{"formula": "m-HfO2", "case": "ruthenium-for-hafnium substitution, spin magnetic moments of 3 and 2 μB in charge states +1 and 0, respectively", "xc": "r2SCAN meta-GGA", "remark": "such values missed their lab check", "relaxation energy (charge +1, from the geometry of charge 0) [eV]": 0.69, "Huang Rhys factor (charge +1, from the geometry of charge 0)": 14, "effective phonon energy (charge +1, along the +1/0 configuration coordinate) [meV]": 39, "relaxation energy (charge 0, from the geometry of charge +1) [eV]": 0.74, "Huang Rhys factor (charge 0, from the geometry of charge +1)": 15, "effective phonon energy (charge 0, along the +1/0 configuration coordinate) [meV]": 40}
{"formula": "diamond cubic Si", "sg": "Fd-3m", "case": "Pd on Si's site next to interstitial H, net spin 0 μB at charge +1 and 1 μB at charge 0", "xc": "HSE06 hybrid DFT", "remark": "such values missed their lab check", "relaxation energy (charge +1, from the geometry of charge 0) [eV]": 0.13, "Huang Rhys factor (charge +1, from the geometry of charge 0)": 7.2, "effective phonon energy (charge +1, along the +1/0 configuration coordinate) [meV]": 18, "relaxation energy (charge 0, from the geometry of charge +1) [eV]": 0.11, "Huang Rhys factor (charge 0, from the geometry of charge +1)": 6.8, "effective phonon energy (charge 0, along the +1/0 configuration coordinate) [meV]": 16}
{"formula": "β-Si3N4", "case": "selenium-for-nitrogen substitution, N sublattice position coordinated by 3 Si atoms, mean separation 1.73 Å, total spin magnetization 1 μB (charge state +2), 0 μB (charge state +1), metastable state of the +1 defect", "xc": "r2SCAN meta-GGA", "remark": "one charge would lose its carrier to a band; from an extrapolated curve; such values missed their lab check", "relaxation energy (charge +2, from the geometry of charge +1) [eV]": 0.55, "Huang Rhys factor (charge +2, from the geometry of charge +1)": 8.2}
{"formula": "wurtzite GaN", "sg": "P63mc", "case": "F on N's site next to a vacancy of Ga, net spin 2 μB at charge +1 and 1 μB at charge 0", "xc": "DD-r2SCAN", "remark": "the spin is unsure; such values missed their lab check", "relaxation energy (charge +1, from the geometry of charge 0) [eV]": 0.57, "Huang Rhys factor (charge +1, from the geometry of charge 0)": 14, "effective phonon energy (charge +1, along the +1/0 configuration coordinate) [meV]": 35, "relaxation energy (charge 0, from the geometry of charge +1) [eV]": 0.65, "Huang Rhys factor (charge 0, from the geometry of charge +1)": 15, "effective phonon energy (charge 0, along the +1/0 configuration coordinate) [meV]": 38}
{"formula": "4H-SiC", "sg": "P63mc", "case": "interstitial C, net spin 1 μB at charge +1 and 2 μB at charge 0", "xc": "HISS", "remark": "the spin is unsure; such values missed their lab check", "relaxation energy (charge +1, from the geometry of charge 0) [eV]": 0.50, "Huang Rhys factor (charge +1, from the geometry of charge 0)": 6.6, "effective phonon energy (charge +1, along the +1/0 configuration coordinate) [meV]": 71, "relaxation energy (charge 0, from the geometry of charge +1) [eV]": 0.53, "Huang Rhys factor (charge 0, from the geometry of charge +1)": 6.6, "effective phonon energy (charge 0, along the +1/0 configuration coordinate) [meV]": 75}
{"formula": "α-quartz SiO2", "sg": "#154", "case": "nitrogen in an interstitial position, spin magnetic moments of 1 and 0 μB in charge states -2 and -3, respectively, metastable in charge state -2", "xc": "r2SCAN meta-GGA", "remark": "one charge is never the lowest (negative U); an unsure charge correction; such values missed their lab check", "relaxation energy (charge -2, from the geometry of charge -3) [eV]": 1.34, "relaxation energy (charge -3, from the geometry of charge -2) [eV]": 2.38}